Calculated properties

The initial uptake of RuO4 after the inhibitor pivalic acid (100 Pa; a layer with a one-molecule gap in each cell wherever it stays) on bare Cu(111) surface versus a methylated amorphous SiO2 surface used to model SiOCH, with 2.8 Si-CH3 and 1.4 OH per nm² (precursor pressure of 10 Pa) was studied in transition-state theory on r2SCAN+rVV10 (no better than guessing on published processes) (remark: this method missed its lab check on sticking probabilities; first steps on ideal surfaces, not a film's selectivity; one patch of a glass that a learned potential made; the slab may have a lower form; this approach missed its lab check on selectivity; uptake on Cu(111) is rough; uptake on SiOCH may be too low), where its log10 of the relative uptake rate on Cu(111) versus SiOCH at 150 °C equals 13.2, its log10 of the relative uptake rate on Cu(111) versus SiOCH at 250 °C equals 11.5 and its log10 of the relative uptake rate on Cu(111) versus SiOCH at 350 °C equals 10.2.